Computed values

r²SCAN+rVV10 predicts that the band of the bend of CH bonded to two C and Ru (mixed with the wag of CH2 bonded to two C; the 3rd highest in wavenumber of 8 such; one mode per cell) at the reacting site after the step Ru(chd)(CO)3 → Ru(chd)(CO)2* + CO (chd = 1,3-cyclohexadiene) on alpha-cristobalite SiO₂ (101) surface carrying 4.9 × 10¹⁴ single silanols/cm² (A_cell = 1.6 nm²) (remark: the product may have lower forms) has a contrib. of named motion to band of 71 %. r²SCAN+rVV10 gives the band of the antisymmetric Hf-O stretch of O bonded to three Hf (mixed with the bend of OH bonded to three Hf; antisymmetric Hf-O stretch of OH bonded to two Hf; the 2nd highest in wavenumber of 3 such; one mode per cell) at the reacting site after the step O-H* + HfCl4 → O-HfCl3* + HCl on OH-terminated monoclinic HfO₂(001) (7.6 bridging OH nm⁻²) (A_cell = 1.1 nm²) (remark: the product may have lower forms; less sure, as it couples to atoms that were held) a contrib. of named motion to band of 29 %.